## Ti3Bi2 in R-3m, rhombohedral, (10-11) face, top layer Bi, then Ti
r2SCAN meta-GGA results
tensile surface stress averaged over directions: 0.0 N/m

## NiPt3Si4 in P21/m, monoclinic, (10-1) face, top layer PtSi, then Ni
r2SCAN meta-GGA results
tensile surface stress averaged over directions: 3.1 N/m

## FeNi4 in I4/m, tetragonal, (101) face, top layer a half-occupied layer of Fe, then Ni
r2SCAN meta-GGA results
tensile surface stress averaged over directions: 1.7 N/m

## NbRh in P4/mmm, (001) surface, ending in half a plane of Rh over Nb
r2SCAN meta-GGA results
tensile surface stress averaged over directions: 1.8 N/m

## Sc3Mg4Al in Immm, orthorhombic, (011) face, top layer a half-occupied layer of Sc, then Mg, Mg, Sc and Al
r2SCAN meta-GGA results
tensile surface stress averaged over directions: 1.3 N/m

## Ni2W(CN)8 in I4/mcm, tetragonal, (101) face, top layer C, then C (out of CN), N (out of CN) and N
r2SCAN meta-GGA results
tensile surface stress averaged over directions: -0.1 N/m

## Zr3ZnIn2 in P4/mmm, (103) surface, ending in Zr over ZrZnIn2
r2SCAN meta-GGA results
tensile surface stress averaged over directions: 1.7 N/m

## ordered Bi2Te2.5Se0.5 in C2/m, monoclinic, (201) face, top layer a half-occupied layer of Se, then Te
r²SCAN+rVV10 results
tensile surface stress averaged over directions: 0.2 N/m

## Ni3Sn-type LaAl3 in P63/mmc, hexagonal, (10-10) face, top layer La, then Al
r2SCAN meta-GGA results
tensile surface stress averaged over directions: 0.3 N/m

## BaPt2O6 in P-31m, trigonal, (10-12) face, top layer a half-occupied layer of BaO2, then O
r2SCAN meta-GGA results
tensile surface stress averaged over directions: 0.0 N/m

## CaAu in Cmcm, (110) surface, ending in Ca over Au
r2SCAN meta-GGA results
tensile surface stress averaged over directions: 0.8 N/m

## AuSn in P21/m, monoclinic, (001) face, top layer Au, then Sn
r2SCAN meta-GGA results
tensile surface stress averaged over directions: 1.0 N/m

## Ti2O3 in Immm, orthorhombic, (011) face, top layer O, then Ti, O and Ti
r²SCAN+U results
tensile surface stress averaged over directions: 1.2 N/m

## K3NS2O6·H2O in P-1, triclinic, (01-1) face, top layer O, then 2 O
r2SCAN meta-GGA results
tensile surface stress averaged over directions: 0.3 N/m

## Zr5Ga3 in P63/mcm, hexagonal, (10-10) face, top layer Ga, then Zr
r2SCAN meta-GGA results
tensile surface stress averaged over directions: 2.8 N/m

## Y3GaO in Cmcm, (001) surface, ending in half a plane of O over Y
r2SCAN meta-GGA results
tensile surface stress averaged over directions: -0.8 N/m

## Ir3Si2 in P-3m1, trigonal, (01-11) face, top layer Si, then 3 Ir
r2SCAN meta-GGA results
tensile surface stress averaged over directions: 1.0 N/m

## CsYbS2 in R-3m, (10-14) surface, ending in S over CsYb
r²SCAN+rVV10 results
tensile surface stress averaged over directions: 0.6 N/m

## L12 Ni3Pt in Pm-3m, cubic, (111) face, top layer Ni3Pt, then Ni3Pt
r2SCAN meta-GGA results
tensile surface stress averaged over directions: 2.2 N/m

## TmNi2B2C in I4/mmm, tetragonal, (112) face, top layer B, then TmNi2C
r2SCAN meta-GGA results
tensile surface stress averaged over directions: 2.0 N/m

## La3BeVS7 in P63, hexagonal, (10-10) face, top layer La, then S, S and BeS
r2SCAN meta-GGA results
tensile surface stress averaged over directions: 0.4 N/m

## CuSn2Sb3 in Cc, monoclinic, (010) face, top layer Sn, then Sb
r²SCAN+rVV10 results
tensile surface stress averaged over directions: 1.5 N/m

## C16H15CdClN2O2S in P-1, triclinic, (10-1) face, top layer H, then H (out of CH2), S, C, a half-occupied layer of C, H, CH (out of CH2), CH and C
r²SCAN+rVV10 results
tensile surface stress averaged over directions: 0.1 N/m

## Ba3Rh(CN)3 in P63/m, (10-10) surface, ending in N over Ba
r2SCAN meta-GGA results
tensile surface stress averaged over directions: 0.4 N/m

## LaAl4 in I4/mmm, tetragonal, (001) face, top layer a half-occupied layer of La, then Al
r2SCAN meta-GGA results
tensile surface stress averaged over directions: 0.7 N/m

## ScAsS in Pnma, (101) surface, ending in Sc over S
r2SCAN meta-GGA results
tensile surface stress averaged over directions: 0.5 N/m

## LaPdAs in P63/mmc, hexagonal, (10-10) face, top layer a half-occupied layer of La, then PdAs
r2SCAN meta-GGA results
tensile surface stress averaged over directions: -1.1 N/m

## L12 YPt3 in Pm-3m, (110) surface, ending in half a plane of Pt over YPt
r2SCAN meta-GGA results
tensile surface stress averaged over directions: 1.3 N/m

## LaIrIn2 in Cmcm, orthorhombic, (001) face, top layer In, then LaIr
r2SCAN meta-GGA results
tensile surface stress averaged over directions: 1.1 N/m

## Ti2PdC in P63/mmc, hexagonal, (10-10) face, top layer Pd (out of Ti2Pd), then 2 Ti (out of Ti2Pd) and 2 C
r2SCAN meta-GGA results
tensile surface stress averaged over directions: 1.7 N/m

## MnSnF6 in R-3, rhombohedral, (0001) face, top layer a half-occupied layer of Mn, then 3 F
r²SCAN+U results
tensile surface stress averaged over directions: 0.1 N/m

## Cu2SO4 in Fddd, orthorhombic, (011) face, top layer Cu, then O
r²SCAN+rVV10 results
tensile surface stress averaged over directions: -1.9 N/m